First-principles data

[DFT-PBEsol] sodium tetraselenophosphate (Na3PSe4) (Pmn21, #31) (remark: without LO-TO splitting): highest-frequency Γ mode without LO–TO splitting = 440 cm^-1
[DFT-PBEsol] NaScS2 (R-3m, #166), under uniaxial strain of -3% in the [11-20] direction (remark: without LO-TO splitting): highest-frequency Γ mode without LO–TO splitting = 351 cm^-1
[PET-OMAD-S (machine-learned potential)] BeHg3STe3 (Pmm2, #25) (remark: without LO-TO splitting): highest-frequency Γ mode without LO–TO splitting = 442 cm^-1
[rVV10] C2H9N11O8 (C2/c, #15), at 1 GPa (remark: without LO-TO splitting): highest-frequency Γ mode without LO–TO splitting = 3491 cm^-1
[PET-MAD-S 1.6 (machine-learned potential)] potassium metathiosilicate (K2SiS3) (C2/m, #12) (remark: without LO-TO splitting): highest-frequency Γ mode without LO–TO splitting = 581 cm^-1
[MACE-MPA-0 (machine-learned potential)] ErSb2O4Cl (P4/mmm, #123) (remark: without LO-TO splitting): highest-frequency Γ mode without LO–TO splitting = 536 cm^-1
[PET-OMat-S (machine-learned potential)] Hf2Ir2Co2InAl (P-4m2, #115) (remark: without LO-TO splitting): highest-frequency Γ mode without LO–TO splitting = 276 cm^-1
[hybrid DFT (HSE06)] CaNi2Al (P4/mmm, #123) (remark: without LO-TO splitting): highest-frequency Γ mode without LO–TO splitting = 275 cm^-1
[r²SCAN+rVV10] 2H-cadmium iodide (remark: without LO-TO splitting): highest-frequency Γ mode without LO–TO splitting = 135 cm^-1
[DFT-PBEsol] Mo2CrPdN (P4/mmm, #123) (remark: without LO-TO splitting): highest-frequency Γ mode without LO–TO splitting = 680 cm^-1
[PET-OMat-S (machine-learned potential)] FeAuSb4 (P2/m, #10) (remark: without LO-TO splitting): highest-frequency Γ mode without LO–TO splitting = 267 cm^-1
[rVV10] C22H12N2O2S (P-1, #2) (remark: without LO-TO splitting): highest-frequency Γ mode without LO–TO splitting = 3179 cm^-1
[SevenNet-l3i5 (machine-learned potential)] Sn4C5 (C2/m, #12) (remark: without LO-TO splitting): highest-frequency Γ mode without LO–TO splitting = 652 cm^-1
[PET-OMat-S (machine-learned potential)] Ca2GeTe4 (P21/m, #11) (remark: without LO-TO splitting): highest-frequency Γ mode without LO–TO splitting = 230 cm^-1
[MACE-MPA-0 (machine-learned potential)] TaRuN (P4/nmm, #129) (remark: doubtful: it relaxed to a cell whose proportions differ from the given one's by over 8%; without LO-TO splitting): highest-frequency Γ mode without LO–TO splitting = 380 cm^-1
[CHGNet 0.3.0 (machine-learned potential)] H8Ni3P2O12 (P21/c, #14) (remark: without LO-TO splitting): highest-frequency Γ mode without LO–TO splitting = 3035 cm^-1
[BLYP] thallium monotelluride (TlTe) (I4/mcm, #140), lattice parameters set to TlSe values (remark: without LO-TO splitting): highest-frequency Γ mode without LO–TO splitting = 145 cm^-1
[MACE-MPA-0 (machine-learned potential)] K2Li2CuPdS4 (Cm, #8) (remark: without LO-TO splitting): highest-frequency Γ mode without LO–TO splitting = 362 cm^-1
[SevenNet-0 (machine-learned potential)] CuZn7 (Fm-3m, #225) (remark: without LO-TO splitting): highest-frequency Γ mode without LO–TO splitting = 186 cm^-1
[SevenNet-0 (machine-learned potential)] La5As4Bi (I4/mmm) (remark: without LO-TO splitting): highest-frequency Γ mode without LO–TO splitting = 153 cm^-1
[SevenNet-0 (machine-learned potential)] MgZr3Ir2NiZn2 (Amm2, #38) (remark: doubtful: it relaxed to a cell whose proportions differ from the given one's by over 8%; without LO-TO splitting): highest-frequency Γ mode without LO–TO splitting = 271 cm^-1
[DFT (LDA)] Co2NiSn (P4/mmm, #123) (remark: doubtful: it relaxed to a cell whose proportions differ from the given one's by over 8%; without LO-TO splitting): highest-frequency Γ mode without LO–TO splitting = 279 cm^-1
[DFT-PBEsol] Ba2Au2HfS5 (C2/m) (remark: without LO-TO splitting): highest-frequency Γ mode without LO–TO splitting = 323 cm^-1
[SevenNet-0 (machine-learned potential)] InAl4N2Sb3 (R3m) (remark: doubtful: it relaxed to a cell whose proportions differ from the given one's by over 8%; without LO-TO splitting): highest-frequency Γ mode without LO–TO splitting = 637 cm^-1
[PET-OMat-S+D3(BJ) (machine-learned potential)] Cs5AgAs2 (R-3m, #166) (remark: without LO-TO splitting): highest-frequency Γ mode without LO–TO splitting = 195 cm^-1
[MACE-MPA-0+D3(BJ) (machine-learned potential)] C2H8Cl2N4Te2Zn (P-1, #2) (remark: without LO-TO splitting): highest-frequency Γ mode without LO–TO splitting = 3468 cm^-1
[PET-OMat-S (machine-learned potential)] FePdP (P4/nmm, #129) (remark: without LO-TO splitting): highest-frequency Γ mode without LO–TO splitting = 418 cm^-1
[SevenNet-l3i5 (machine-learned potential)] CsGa6 (Pm-3m, #221) (remark: without LO-TO splitting): highest-frequency Γ mode without LO–TO splitting = 308 cm^-1
[PET-OMat-S (machine-learned potential)] Pb2TiBiSe6 (R-3, #148) (remark: without LO-TO splitting): highest-frequency Γ mode without LO–TO splitting = 194 cm^-1
[MACE-MPA-0 (machine-learned potential)] VBAsO (P4/nmm, #129) (remark: without LO-TO splitting): highest-frequency Γ mode without LO–TO splitting = 651 cm^-1
[SevenNet-l3i5 (machine-learned potential)] Cu3Ag (Pmm2, #25) (remark: without LO-TO splitting): highest-frequency Γ mode without LO–TO splitting = 225 cm^-1
[DFT (r2SCAN)] YCo2Ge2 (I4/mmm, #139) (remark: without LO-TO splitting): highest-frequency Γ mode without LO–TO splitting = 305 cm^-1